DFT results

## free-standing (100) slab of antipolar orthorhombic (Pbca) Hf0.5Zr0.5O2 with 6 cation layers, indexed using lattice parameters 10.0, 5.2 and 5.1 Å, Hf planes alternating with Zr planes, 1 O-to-NH exchange(s) per 27 Å² on each of the two surfaces
HSE06 on r2SCAN+rVV10 geometries results
remark: this method missed its lab check; sensitive to the arrangement of H; the k-mesh can miss a band edge
ionization energy from the bulk VBM averaged over both surfaces: 7.74 eV

## unsupported (001) nanosheet comprising 2 cationic layers of orthorhombic Pca21-ZrO2, polarization along c, 1 OH⁻ adsorbed on the positive surface and 1 H⁺ on the negative surface per 27 Å² cell
r2SCAN+rVV10 results
remark: not checked against measurements; it may have no barrier to the lower form; sensitive to the arrangement of H; only metastable; the k-mesh can miss a band edge
ionization energy I at the face with positive polarization charge: 6.71 eV
ionization potential (IP) of the negative polar face: 6.42 eV
Eea (positively polarised face): 2.77 eV
electron affinity (EA) on the face with negative polarisation charge: 2.48 eV
calculated Eg (counting any surface states): 3.94 eV

## a free-standing (100) film of 6 cation layers cut from polar orthorhombic (Pca21) HfO2, polar axis c, 1×2 cell, bare
one-shot HSE06 on r2SCAN+rVV10 orbitals and geometries results
remark: this method missed its lab check; the k-mesh can miss a band edge
ionization energy from the bulk VBM averaged over both surfaces: 8.79 eV

## a free-standing (101) film of 6 cation layers cut from tetragonal (P42/nmc) HfO2, indexed on a 3.6 × 3.6 × 5.2 Å cell, bare, doped with 2 Sc for Hf and 1 O vacancy per 45 Å² cell, dopants in the middle layers
one-shot HSE06 on r2SCAN+rVV10 orbitals and geometries results
remark: not checked against measurements; includes the doped film's leaving its phase; the k-mesh can miss a band edge
ionization energy of the surface with the higher vacuum level: 7.47 eV
E_vac − E_VBM at the surface with the lower E_vac: 7.25 eV
electron affinity referenced to the higher of the slab's two vacuum levels: 1.96 eV
electron affinity of the surface with the lower vacuum level: 1.74 eV
calculated Eg (counting any surface states): 5.51 eV